Relaxed structures from a DFT study of In on Si's site at the Si core of the Lomer edge dislocation in SiC (F-43m)

They can include metastable forms and reference structures, such as a clean host or a free molecule. Learned potentials proposed many of the starting structures, and made any amorphous part.

The defect in the dipole's cell (C280InSi279, charge +1, net moment 1.8 μB), relaxed in r2SCAN:
560
Lattice="15.3561 -15.482 -1.5404 15.3562 15.482 1.5401 0 0 12.3218" pbc="T T T"
Si 15.305 -13.826 0.001
C 13.91 -12.655 0.001
C 16.959 -12.729 0.002
Si 15.746 -9.398 0.001
Si 18.829 -9.44 0.008
Si 12.738 -9.321 0.001
Si 9.729 -9.207 0
C 20.437 -8.36 -0.001
C 14.276 -8.264 0
C 17.312 -8.305 0
C 8.188 -8.194 0
C 11.271 -8.207 0
Si 6.646 -5.16 0
Si 9.726 -5.16 -0.001
Si 12.733 -5.069 -0.001
Si 15.731 -4.988 0
Si 18.822 -4.951 -0.001
Si 21.967 -4.882 0
Si 25.12 -4.881 0.001
C 8.187 -4.175 -0.001
C 5.171 -4.062 0.001
C 11.195 -4.052 -0.002
C 14.164 -3.903 -0.001
C 17.215 -3.861 -0.001
C 20.339 -3.792 0
C 26.745 -3.792 0.001
C 23.542 -3.694 0
Si 7.007 -1.063 0.024
Si 9.328 -1.021 -0.002
Si 4.148 -0.694 0.02
Si 12.196 -0.669 0
Si 1.109 -0.591 0.002
Si 15.25 -0.581 0
Si 18.356 -0.517 0
Si 28.723 -0.52 0.001
Si 21.549 -0.367 0
Si 25.533 -0.368 0.001
C 5.802 0.277 0.153
C 15.061 -14.909 1.542
Si 14.072 -11.567 1.541
Si 17.121 -11.634 1.541
C 18.758 -10.562 1.542
C 15.662 -10.491 1.541
C 12.676 -10.375 1.54
Si 8.187 -7.182 1.54
Si 11.274 -7.187 1.54
Si 14.287 -7.195 1.54
Si 17.325 -7.192 1.541
Si 20.439 -7.207 1.54
Si 23.545 -7.209 1.541
C 6.64 -6.176 1.54
C 9.736 -6.175 1.539
C 12.778 -6.115 1.539
C 15.787 -6.081 1.54
C 18.869 -6.078 1.54
C 21.989 -6.038 1.54
Si 8.193 -3.182 1.544
Si 5.237 -3.027 1.545
Si 11.121 -3.009 1.538
Si 14.039 -2.819 1.54
Si 17.097 -2.759 1.54
Si 20.256 -2.669 1.54
Si 26.827 -2.669 1.541
Si 23.543 -2.54 1.541
C 9.599 -2.04 1.537
C 12.445 -1.753 1.539
C 15.465 -1.668 1.54
C 18.56 -1.612 1.54
C 28.521 -1.614 1.542
C 21.771 -1.481 1.54
C 25.312 -1.481 1.541
Si 10.144 1.445 1.54
Si 3.032 1.588 1.541
Si 13.33 1.601 1.54
Si 16.419 1.662 1.54
Si 19.44 1.756 1.54
Si 27.645 1.755 1.541
Si 22.255 2.083 1.54
Si 24.831 2.082 1.541
C 8.225 2.413 1.535
C 11.607 2.659 1.541
C 14.769 2.757 1.54
C 17.82 2.829 1.54
C 20.703 3.047 1.54
C 26.383 3.047 1.541
C 23.543 3.321 1.54
Si 6.631 5.937 1.539
Si 9.774 5.963 1.549
Si 12.911 6.046 1.543
Si 15.986 6.086 1.541
Si 18.994 6.163 1.54
Si 22.002 6.275 1.54
C 8.193 7.109 1.541
C 11.311 7.141 1.547
C 14.423 7.18 1.542
C 17.456 7.217 1.541
C 20.462 7.275 1.541
Si 18.99 10.408 1.541
Si 12.909 10.534 1.542
Si 15.995 10.491 1.541
C 14.512 11.62 1.542
C 17.559 11.571 1.542
C 6.768 -2.077 1.562
C 3.906 -1.78 1.554
Si 6.19 1.4 1.571
C 4.765 2.649 1.551
Si 15.311 -13.824 3.082
C 13.913 -12.654 3.081
C 16.965 -12.728 3.081
Si 15.747 -9.398 3.081
Si 18.828 -9.442 3.081
Si 12.738 -9.321 3.081
Si 9.729 -9.208 3.081
C 20.434 -8.357 3.08
C 14.276 -8.264 3.08
C 17.313 -8.305 3.08
C 8.188 -8.194 3.08
C 11.271 -8.207 3.08
Si 6.648 -5.163 3.081
Si 9.73 -5.164 3.081
Si 12.735 -5.069 3.08
Si 15.732 -4.988 3.08
Si 18.823 -4.951 3.08
Si 21.967 -4.882 3.081
Si 25.12 -4.881 3.081
C 8.192 -4.183 3.083
C 5.172 -4.069 3.085
C 11.197 -4.054 3.079
C 14.165 -3.904 3.08
C 17.216 -3.861 3.08
C 20.34 -3.792 3.08
C 26.745 -3.791 3.081
C 23.542 -3.694 3.081
Si 7.031 -1.046 3.088
Si 9.334 -1.034 3.081
Si 4.167 -0.69 3.086
Si 12.195 -0.673 3.08
Si 1.119 -0.589 3.082
Si 15.249 -0.581 3.08
Si 18.355 -0.517 3.08
Si 28.728 -0.519 3.082
Si 21.55 -0.367 3.08
Si 25.535 -0.367 3.081
C 5.887 0.366 3.112
C 10.478 0.38 3.08
C 2.792 0.509 3.083
C 13.578 0.517 3.08
C 16.666 0.576 3.08
C 19.762 0.672 3.08
C 27.323 0.671 3.082
C 22.726 1.067 3.08
C 24.36 1.067 3.081
Si 8.197 3.576 3.079
Si 4.906 3.761 3.086
Si 11.473 3.765 3.081
Si 14.61 3.851 3.081
Si 17.658 3.917 3.08
Si 20.61 4.098 3.08
Si 26.478 4.098 3.081
Si 23.544 4.286 3.081
C 6.6 4.777 3.08
C 9.787 4.788 3.082
C 12.976 4.923 3.081
C 16.07 4.992 3.081
C 19.056 5.107 3.081
C 22.014 5.27 3.08
C 25.074 5.269 3.081
Si 11.301 8.284 3.084
Si 14.406 8.29 3.082
Si 17.441 8.285 3.081
Si 20.456 8.296 3.081
C 9.743 9.446 3.082
C 12.866 9.41 3.083
C 15.942 9.398 3.082
C 18.95 9.361 3.081
Si 17.677 12.648 3.087
Si 14.628 12.72 3.082
C 16.256 13.806 3.083
C 15.061 -14.909 4.621
Si 14.072 -11.566 4.621
Si 17.12 -11.634 4.62
C 18.758 -10.562 4.619
C 15.662 -10.491 4.62
C 12.676 -10.375 4.621
Si 8.189 -7.183 4.621
Si 11.276 -7.188 4.621
Si 14.288 -7.195 4.62
Si 17.326 -7.192 4.619
Si 20.439 -7.207 4.621
Si 23.545 -7.209 4.62
C 6.641 -6.178 4.621
C 9.738 -6.178 4.621
C 12.778 -6.116 4.62
C 15.788 -6.082 4.62
C 18.869 -6.078 4.621
C 21.989 -6.038 4.621
Si 8.19 -3.178 4.621
Si 5.245 -3.025 4.621
Si 11.123 -3.013 4.621
Si 14.04 -2.82 4.62
Si 17.097 -2.759 4.62
Si 20.257 -2.668 4.621
Si 26.828 -2.669 4.621
Si 23.543 -2.539 4.621
C 6.768 -2.061 4.621
C 9.603 -2.046 4.621
C 3.92 -1.77 4.622
C 12.446 -1.754 4.62
C 15.465 -1.668 4.62
C 18.56 -1.612 4.62
C 28.524 -1.614 4.622
C 21.771 -1.481 4.621
C 25.313 -1.481 4.621
Si 6.232 1.432 4.621
Si 10.14 1.439 4.621
Si 3.045 1.594 4.622
Si 13.326 1.6 4.62
Si 16.417 1.662 4.62
Si 19.439 1.756 4.62
Si 27.647 1.755 4.622
Si 22.255 2.083 4.62
Si 24.832 2.083 4.622
C 8.194 2.409 4.621
C 4.777 2.653 4.621
C 11.599 2.656 4.621
C 14.766 2.757 4.621
C 17.818 2.829 4.621
C 20.703 3.047 4.621
C 26.384 3.047 4.621
C 23.544 3.321 4.621
Si 6.626 5.941 4.621
Si 9.758 5.948 4.621
Si 12.905 6.042 4.621
Si 15.983 6.085 4.621
Si 18.993 6.162 4.62
Si 22.002 6.275 4.62
C 8.189 7.109 4.621
C 11.303 7.132 4.621
C 14.419 7.177 4.621
C 17.454 7.215 4.621
C 20.461 7.275 4.621
Si 18.989 10.404 4.623
Si 12.91 10.535 4.622
Si 15.993 10.488 4.623
C 14.513 11.621 4.622
C 17.557 11.566 4.625
C 5.887 0.366 6.13
Si 15.305 -13.826 6.162
C 13.91 -12.654 6.161
C 16.959 -12.729 6.16
Si 15.746 -9.398 6.16
Si 18.828 -9.439 6.153
Si 12.738 -9.321 6.162
Si 9.73 -9.207 6.161
C 20.437 -8.36 6.162
C 14.276 -8.264 6.161
C 17.312 -8.305 6.16
C 8.189 -8.194 6.162
C 11.271 -8.207 6.162
Si 6.648 -5.163 6.161
Si 9.73 -5.164 6.16
Si 12.735 -5.07 6.162
Si 15.732 -4.989 6.161
Si 18.823 -4.951 6.161
Si 21.967 -4.882 6.161
Si 25.12 -4.881 6.161
C 8.192 -4.183 6.158
C 5.172 -4.068 6.158
C 11.197 -4.054 6.162
C 14.165 -3.904 6.161
C 17.216 -3.861 6.161
C 20.34 -3.792 6.161
C 26.745 -3.792 6.161
C 23.543 -3.694 6.161
Si 7.031 -1.046 6.154
Si 9.334 -1.034 6.161
Si 4.166 -0.69 6.157
Si 12.195 -0.673 6.161
Si 1.118 -0.589 6.162
Si 15.249 -0.581 6.16
Si 18.355 -0.517 6.16
Si 28.728 -0.519 6.162
Si 21.55 -0.367 6.161
Si 25.535 -0.367 6.162
C 10.478 0.38 6.161
C 2.792 0.509 6.161
C 13.578 0.517 6.161
C 16.666 0.577 6.161
C 19.762 0.672 6.161
C 27.323 0.671 6.162
C 22.726 1.067 6.161
C 24.36 1.067 6.162
Si 8.197 3.576 6.163
Si 4.906 3.761 6.156
Si 11.473 3.765 6.16
Si 14.61 3.851 6.161
Si 17.658 3.917 6.161
Si 20.61 4.099 6.161
Si 26.478 4.098 6.162
Si 23.544 4.286 6.161
C 6.6 4.777 6.162
C 9.786 4.788 6.16
C 12.976 4.923 6.161
C 16.07 4.992 6.161
C 19.056 5.107 6.161
C 22.014 5.27 6.161
C 25.074 5.27 6.161
Si 11.301 8.284 6.159
Si 14.405 8.289 6.16
Si 17.44 8.283 6.161
Si 20.457 8.294 6.161
C 9.743 9.446 6.161
C 12.866 9.41 6.16
C 15.94 9.395 6.161
C 18.95 9.358 6.162
Si 14.631 12.72 6.162
Si 17.682 12.651 6.162
C 16.261 13.808 6.162
C 15.05 -14.912 7.701
Si 14.068 -11.567 7.702
Si 17.112 -11.639 7.701
C 18.749 -10.557 7.696
C 15.659 -10.49 7.701
C 12.674 -10.375 7.701
Si 8.188 -7.182 7.702
Si 11.274 -7.187 7.702
Si 14.288 -7.196 7.701
Si 17.326 -7.193 7.701
Si 20.439 -7.208 7.701
Si 23.547 -7.209 7.701
C 6.641 -6.175 7.702
C 9.736 -6.175 7.703
C 12.778 -6.116 7.702
C 15.788 -6.082 7.701
C 18.869 -6.078 7.701
C 21.99 -6.039 7.701
Si 8.193 -3.182 7.698
Si 5.237 -3.027 7.697
Si 11.121 -3.009 7.703
Si 14.039 -2.819 7.701
Si 17.097 -2.759 7.701
Si 20.257 -2.669 7.701
Si 26.827 -2.669 7.702
Si 23.543 -2.54 7.701
C 6.768 -2.077 7.68
C 9.599 -2.04 7.705
C 3.905 -1.78 7.689
C 12.445 -1.753 7.701
C 15.465 -1.668 7.701
C 18.56 -1.612 7.701
C 28.521 -1.615 7.701
C 21.771 -1.481 7.701
C 25.312 -1.482 7.702
Si 6.19 1.4 7.671
Si 10.144 1.445 7.701
Si 3.032 1.588 7.702
Si 13.33 1.601 7.701
Si 16.419 1.662 7.701
Si 19.44 1.756 7.701
Si 27.644 1.755 7.702
Si 22.255 2.083 7.7
Si 24.831 2.083 7.702
C 8.224 2.413 7.707
C 4.764 2.65 7.691
C 11.607 2.659 7.701
C 14.769 2.757 7.701
C 17.819 2.829 7.701
C 20.703 3.047 7.701
C 26.383 3.047 7.702
C 23.543 3.321 7.701
Si 6.631 5.937 7.702
Si 9.773 5.963 7.693
Si 12.911 6.045 7.699
Si 15.986 6.085 7.701
Si 18.994 6.162 7.701
Si 22.003 6.275 7.701
C 8.193 7.109 7.701
C 11.311 7.141 7.696
C 14.422 7.179 7.701
C 17.456 7.216 7.702
C 20.462 7.275 7.702
Si 18.989 10.404 7.7
Si 12.909 10.534 7.701
Si 15.993 10.488 7.7
C 14.512 11.62 7.701
C 17.557 11.566 7.699
C 5.801 0.277 9.088
Si 15.291 -13.829 9.242
C 13.901 -12.654 9.242
C 16.93 -12.731 9.242
Si 15.746 -9.399 9.242
Si 18.83 -9.444 9.241
Si 12.738 -9.321 9.242
Si 9.729 -9.207 9.242
C 20.437 -8.361 9.241
C 14.276 -8.265 9.241
C 17.313 -8.307 9.241
C 8.188 -8.193 9.242
C 11.271 -8.207 9.242
Si 6.646 -5.16 9.242
Si 9.726 -5.16 9.243
Si 12.733 -5.069 9.242
Si 15.732 -4.989 9.241
Si 18.822 -4.951 9.241
Si 21.967 -4.882 9.241
Si 25.121 -4.881 9.242
C 8.187 -4.175 9.243
C 5.171 -4.062 9.242
C 11.195 -4.052 9.243
C 14.164 -3.903 9.241
C 17.216 -3.861 9.241
C 20.34 -3.792 9.241
C 26.745 -3.792 9.242
C 23.543 -3.695 9.241
Si 7.006 -1.063 9.219
Si 9.328 -1.021 9.245
Si 4.147 -0.694 9.223
Si 12.196 -0.67 9.241
Si 1.108 -0.591 9.242
Si 15.25 -0.581 9.241
Si 18.356 -0.517 9.241
Si 28.723 -0.521 9.242
Si 21.55 -0.367 9.241
Si 25.533 -0.368 9.242
C 10.484 0.389 9.245
C 2.767 0.503 9.239
C 13.583 0.518 9.242
C 16.669 0.576 9.241
C 19.763 0.672 9.241
C 27.318 0.67 9.242
C 22.725 1.067 9.241
C 24.359 1.067 9.242
Si 8.278 3.61 9.229
Si 4.902 3.756 9.221
Si 11.496 3.772 9.239
Si 14.619 3.852 9.241
Si 17.662 3.917 9.241
Si 20.611 4.098 9.241
Si 26.477 4.098 9.242
Si 23.544 4.286 9.242
C 6.616 4.763 9.248
C 9.822 4.821 9.226
C 12.99 4.93 9.24
C 16.076 4.994 9.242
C 19.058 5.108 9.242
C 22.015 5.27 9.242
C 25.073 5.27 9.242
Si 11.303 8.284 9.24
Si 14.408 8.29 9.241
Si 17.442 8.285 9.242
Si 20.457 8.296 9.242
C 9.744 9.446 9.241
C 12.867 9.41 9.241
C 15.942 9.398 9.242
C 18.951 9.361 9.242
Si 17.676 12.648 9.236
Si 14.628 12.72 9.242
C 16.255 13.805 9.241
C 15.05 -14.912 10.783
Si 14.068 -11.568 10.783
Si 17.112 -11.639 10.783
C 18.749 -10.558 10.786
C 15.659 -10.49 10.782
C 12.674 -10.375 10.782
Si 8.187 -7.181 10.782
Si 11.273 -7.186 10.782
Si 14.287 -7.196 10.782
Si 17.326 -7.193 10.782
Si 20.439 -7.208 10.781
Si 23.547 -7.209 10.782
C 6.64 -6.175 10.782
C 9.735 -6.175 10.782
C 12.778 -6.116 10.781
C 15.788 -6.082 10.781
C 18.869 -6.078 10.781
C 21.99 -6.039 10.781
Si 8.181 -3.169 10.782
Si 5.236 -3.018 10.782
Si 11.117 -3.007 10.781
Si 14.038 -2.819 10.781
Si 17.096 -2.759 10.781
Si 20.257 -2.669 10.781
Si 26.827 -2.669 10.782
Si 23.543 -2.54 10.782
C 6.758 -2.049 10.782
C 9.594 -2.035 10.782
C 3.913 -1.763 10.783
C 12.443 -1.752 10.781
C 15.465 -1.668 10.781
C 18.56 -1.612 10.781
C 28.52 -1.615 10.783
C 21.771 -1.481 10.781
C 25.311 -1.482 10.782
In 6.52 1.466 10.782
Si 10.2 1.479 10.782
Si 3.003 1.58 10.782
Si 13.347 1.607 10.782
Si 16.425 1.663 10.781
Si 19.442 1.756 10.781
Si 27.639 1.754 10.783
Si 22.255 2.083 10.781
Si 24.83 2.082 10.782
C 8.491 2.529 10.782
C 4.585 2.734 10.781
C 11.656 2.667 10.782
C 14.785 2.758 10.782
C 17.825 2.829 10.782
C 20.705 3.047 10.782
C 26.38 3.047 10.782
C 23.543 3.321 10.782
Si 6.632 5.936 10.782
Si 9.776 5.963 10.782
Si 12.915 6.046 10.782
Si 15.988 6.086 10.782
Si 18.995 6.163 10.782
Si 22.003 6.275 10.782
C 8.195 7.109 10.782
C 11.313 7.14 10.782
C 14.425 7.181 10.782
C 17.458 7.217 10.783
C 20.462 7.276 10.782
Si 18.99 10.408 10.782
Si 12.91 10.534 10.782
Si 15.995 10.49 10.783
C 14.512 11.62 10.782
C 17.559 11.571 10.782
C 10.484 0.389 12.319
C 2.768 0.503 12.326
C 13.583 0.518 12.321
C 16.669 0.576 12.322
C 19.763 0.672 12.322
C 27.318 0.67 12.323
C 22.725 1.067 12.321
C 24.359 1.067 12.323
Si 8.279 3.61 12.334
Si 4.903 3.755 12.342
Si 11.496 3.772 12.325
Si 14.619 3.852 12.322
Si 17.662 3.917 12.322
Si 20.611 4.098 12.322
Si 26.477 4.098 12.323
Si 23.544 4.286 12.322
C 6.616 4.763 12.315
C 9.822 4.821 12.338
C 12.991 4.93 12.325
C 16.076 4.994 12.323
C 19.059 5.108 12.322
C 22.015 5.27 12.322
C 25.073 5.27 12.322
Si 11.303 8.284 12.324
Si 14.408 8.291 12.323
Si 17.442 8.285 12.323
Si 20.457 8.296 12.322
C 9.744 9.446 12.323
C 12.867 9.41 12.323
C 15.943 9.399 12.323
C 18.951 9.362 12.323
Si 14.627 12.72 12.323
Si 17.681 12.657 12.323
C 16.253 13.806 12.323
